Calculated properties

crystal; system; functional; remark; minimum interatomic distance to Mg [angstrom]
an extra Mg atom in borosilicate glass with four B to 15 Si; charge +2, mean over cells' lowest sites; DFT-r2SCAN; "this method missed its lab check; the glass is a bond-switching model"; 2.02